Simulation summary

HSE06 on r2SCAN geometries gives a Ga atom (bonded to 5 O; 3.96 Å from the defect) at an O vacancy (charge +2; the missing O was bonded to 2 In, 1 Ga and 1 Zn; nearest metals Zn at 2.5 Å, In at 2.5 Å, Ga at 2.7 Å, In at 2.8 Å and Zn at 3.1 Å) in amorphous InGaZnO$_{4}$ (remark: such values missed their lab check; a learned potential made the glass) a C_Q (e²qQ/h) of ⁷¹Ga of -5.4 MHz.